1. orthorhombic Mg1 Pt1 Te2 (space group Immm, no. 71): r2SCAN+rVV10 reflectivity (450 nm) 41 %, reflectivity (550 nm) 46 %, reflectivity (633 nm) 46 %, reflectivity (650 nm) 45 %
2. Ca2Cu3 (space group Immm): r²SCAN reflectivity (450 nm) 49 %, reflectivity (550 nm) 57 %, reflectivity (633 nm) 66 %, reflectivity (650 nm) 67 %
3. tetragonal Au1 Ir1 Rh2 (space group P4/mmm, no. 123): r²SCAN reflectivity (450 nm) 70 %, reflectivity (550 nm) 77 %, reflectivity (633 nm) 78 %, reflectivity (650 nm) 78 %
4. tetragonal Ge1 Ir2 Mg2 (space group P4/mbm, no. 127): r²SCAN reflectivity (450 nm) 45 %, reflectivity (550 nm) 56 %, reflectivity (633 nm) 52 %, reflectivity (650 nm) 50 %
5. tetragonal Ag1 Mg6 Rh1 (space group I4/mmm, no. 139): r²SCAN reflectivity (450 nm) 71 %, reflectivity (550 nm) 66 %, reflectivity (633 nm) 66 %, reflectivity (650 nm) 67 %
6. orthorhombic B6 Ir8 Y3 (space group Fmmm, no. 69): r²SCAN reflectivity (450 nm) 46 %, reflectivity (550 nm) 48 %, reflectivity (633 nm) 54 %, reflectivity (650 nm) 54 %
7. cubic Fe1 Mg1 O6 Sr2 (space group Fm-3m, no. 225): r2SCAN+U reflectivity (450 nm) 41 %, reflectivity (550 nm) 32 %, reflectivity (633 nm) 24 %, reflectivity (650 nm) 22 %
8. hexagonal Si3 Th1 Ti1 (space group P63/mmc, no. 194): r²SCAN reflectivity (450 nm) 53 %, reflectivity (550 nm) 54 %, reflectivity (633 nm) 54 %, reflectivity (650 nm) 54 %
9. tetragonal In8 Ir1 Sr2 (space group P4/mmm, no. 123): r²SCAN reflectivity (450 nm) 68 %, reflectivity (550 nm) 74 %, reflectivity (633 nm) 73 %, reflectivity (650 nm) 73 %
10. CsCl-type VMn: r²SCAN reflectivity (450 nm) 49 %, reflectivity (550 nm) 47 %, reflectivity (633 nm) 47 %, reflectivity (650 nm) 47 %
11. monoclinic Ba1 Bi2 Sn6 (space group C2/m, no. 12): r2SCAN+rVV10 reflectivity (450 nm) 66 %, reflectivity (550 nm) 66 %, reflectivity (633 nm) 66 %, reflectivity (650 nm) 66 %
12. tetragonal Ag4 Cu1 Mg3 (space group I4/mmm, no. 139): r²SCAN reflectivity (450 nm) 69 %, reflectivity (550 nm) 59 %, reflectivity (633 nm) 83 %, reflectivity (650 nm) 86 %
13. tetragonal Ge2 Na1 Pd2 (space group I4/mmm, no. 139): r²SCAN reflectivity (450 nm) 53 %, reflectivity (550 nm) 52 %, reflectivity (633 nm) 60 %, reflectivity (650 nm) 60 %
14. rhombohedral Ni1 Pd2 Sn4 (space group R-3m, no. 166): r²SCAN reflectivity (450 nm) 66 %, reflectivity (550 nm) 62 %, reflectivity (633 nm) 62 %, reflectivity (650 nm) 61 %
15. orthorhombic Au8 Cu3 In2 (space group Cmmm, no. 65): r²SCAN reflectivity (450 nm) 57 %, reflectivity (550 nm) 67 %, reflectivity (633 nm) 80 %, reflectivity (650 nm) 81 %
16. orthorhombic Ag5 Sn1 Y6 (space group Immm, no. 71): r²SCAN reflectivity (450 nm) 36 %, reflectivity (550 nm) 43 %, reflectivity (633 nm) 46 %, reflectivity (650 nm) 47 %
17. rhombohedral Au4 Cu1 Mg1 Zn2 (space group R-3m, no. 166): r²SCAN reflectivity (450 nm) 70 %, reflectivity (550 nm) 63 %, reflectivity (633 nm) 79 %, reflectivity (650 nm) 81 %
18. PuSn2Sb (space group P4/mmm): r2SCAN+rVV10 reflectivity (450 nm) 60 %, reflectivity (550 nm) 67 %, reflectivity (633 nm) 70 %, reflectivity (650 nm) 71 %
19. tetragonal Ta1 Ti2 Zn3 (space group P4/mmm, no. 123): r²SCAN reflectivity (450 nm) 50 %, reflectivity (550 nm) 50 %, reflectivity (633 nm) 50 %, reflectivity (650 nm) 51 %
20. WMo3 (space group Pm-3n): r²SCAN reflectivity (450 nm) 62 %, reflectivity (550 nm) 66 %, reflectivity (633 nm) 68 %, reflectivity (650 nm) 68 %
21. orthorhombic Au14 Ga1 Zn1 (space group Cmmm, no. 65): r²SCAN reflectivity (450 nm) 47 %, reflectivity (550 nm) 60 %, reflectivity (633 nm) 82 %, reflectivity (650 nm) 84 %
22. A-site-ordered perovskite calcium copper ruthenate: r²SCAN reflectivity (450 nm) 24 %, reflectivity (550 nm) 26 %, reflectivity (633 nm) 28 %, reflectivity (650 nm) 27 %
23. tetragonal Ga1 In1 La1 Y1 (space group P4mm, no. 99): r²SCAN reflectivity (450 nm) 60 %, reflectivity (550 nm) 62 %, reflectivity (633 nm) 61 %, reflectivity (650 nm) 61 %
24. hexagonal Ge1 Ta1 V1 (space group P-62m, no. 189): r²SCAN reflectivity (450 nm) 55 %, reflectivity (550 nm) 58 %, reflectivity (633 nm) 56 %, reflectivity (650 nm) 57 %